Calculated properties

Q: What does PBE+D3(BJ) give for MgCdZnO3 (space group P3m1)?
A: The electron band mass is 0.21 mₑ.

Q: What does PET-OMAD-S (machine-learned potential) give for NiPtAg2Cu4 (space group P4/mmm) (+1.2% biaxial strain in the (001) plane)?
A: The average volume per atom is 13 Å³ per atom.

Q: What does PBEsol0 give for PbTi2SiO8 (space group P3m1, No. 156) (external pressure of 4 GPa)?
A: The computed band gap Eg is 4.4 eV.

Q: What does PET-OMAD-S (machine-learned potential) give for ordered InAs0.5P0.5 (space group P-4m2, No. 115) ([001] axis strained by +2%, remaining dimensions unchanged) (remark: without LO-TO splitting)?
A: The top zone-centre optical mode is 289 cm^-1.

Task: estimate the DFT-PBE result for D03 Fe3Ga (space group Fm-3m).
Answer: ΔEf -0.1 eV per atom

Q: What does PBE+D3(BJ) give for W2Nb2Se7Te (space group Pm, No. 6) ((001) plane strained biaxially by +3%, remaining dimensions unchanged)?
A: The computed band gap Eg is 0.0 eV.

Task: estimate the Stillinger-Weber (force field) result for Cd2Zn3S3Te2 (space group R3m, No. 160) ((11-20)-plane biaxial strain: +1%).
Answer: average volume per atom 25 Å³ per atom

Task: estimate the DFT-r2SCAN result for GaBN2 (space group Pmm2, No. 25) (remark: doubtful: it includes the strain energy of another functional's geometry).
Answer: ΔEf -0.4 eV per atom

Q: What does PET-OMat-S (machine-learned potential) give for gamma′-Pt3Al ((001)-plane biaxial strain: +1.6%)?
A: The elastic strain energy is 5.201 meV atom⁻¹ and the average of the two in-plane principal stresses (tension taken as positive) is 3.293 GPa.

Task: estimate the DFT-PBE result for ordered Ga0.25Sc0.75N (space group Pmm2, No. 25) (remark: without LO-TO splitting).
Answer: top zone-centre optical mode 642 cm^-1

Task: estimate the DFT-r2SCAN result for O3-type sodium cobalt oxide ([1-100] axis strained by +2.4%, remaining dimensions unchanged) (remark: doubtful).
Answer: elastic strain energy 5.717 meV atom⁻¹

Q: What does DFT-PBEsol give for ordered Mg0.5Zn0.5S (space group P-4m2, No. 115)?
A: The computed smallest direct gap is 2.549 eV.

Task: estimate the DFT-PBEsol result for PdFe (space group R-3m, No. 166) (fixed NiFe cell).
Answer: mean nearest-neighbor separation 2.470 Å and Pd-site bond length averaged over the 12 nearest neighbours 2.477 Å

Task: estimate the DFT-PBEsol result for rock-salt sodium fluoride ((111) plane strained biaxially by +1.5%, remaining dimensions unchanged).
Answer: computed smallest direct gap 6.040 eV
Experiment gives unstrained NaF (NaCl structure, Fm-3m) a band gap of 11.6 eV.

Task: estimate the HSE06@PBE result for CaC2-type barium carbide.
Answer: computed smallest direct gap 3.359 eV

Task: estimate the DFT-PBEsol result for TiVCN (space group P4/mmm, No. 123) ([001] axis strained by +3%, remaining dimensions unchanged).
Answer: mean nearest-neighbor separation 2.098 Å, min. N–1NN distance 2.098 Å and first-shell N bond distance (max.) 2.130 Å

Task: estimate the DFT-PBEsol result for LuTaO4 (lutetium tantalate) (space group Imm2, No. 44).
Answer: ΔEf -3.2 eV per atom

Q: What does DFT (LDA) give for ordered ZnS0.5Se0.5 (space group P3m1, No. 156)?
A: The computed band gap Eg is 1.4 eV.

Task: estimate the DFT-PBE result for Ba2TiSnO6 (space group P4/mmm) (-2% biaxial strain in the (110) plane) (remark: doubtful).
Answer: electron band mass 0.70 mₑ

Q: What does DFT-r2SCAN give for a 2D sheet of ordered WS1.5Se0.5 (uniaxial ΔL/L0 = +0.5% along the in-plane direction orthogonal to a shortest lattice vector)?
A: The computed band gap Eg is 2.0 eV.

Q: What does DFT-r2SCAN give for TiRuNi2Si8 (space group P2/m, No. 10) (external pressure of 2 GPa)?
A: The unit cell dimension a is 6.230 Å, the b-axis lattice constant is 3.752 Å, the c is 7.475 Å, the crystallographic density Dx is 4.835 g cm⁻³, the mean nearest-neighbor separation is 2.331 Å and the min. Ru–1NN distance is 2.470 Å.

Q: What does GFN1-xTB (tight binding) give for CuAu-ordered InGaP2 (space group P-4m2)?
A: The average volume per atom is 24 Å³ per atom.

Q: What does PBE+rVV10L give for 2H-tantalum disulfide (external pressure of 6 GPa)?
A: The N(E) within ~0.2 eV of EF is 0.750 states/eV per atom.

Task: estimate the SevenNet-0 (machine-learned potential) result for AgPdNi2Si4 (space group Pm, No. 6) (remark: doubtful: it relaxed to a cell whose proportions differ from the given one's by over 8%).
Answer: average volume per atom 14 Å³ per atom